Calculated properties

Formula; Functional; Remark; Adsorption energy relative to the free atom (negative = bound) [eV]
lone Ru adatom on the Al-alloyed Cu(100) surface, with Al in 25% of top-layer sites; RPBE; "the same calculation in r2SCAN+rVV10 missed its lab check on metal adatoms; the added element's arrangement is assumed"; -3.680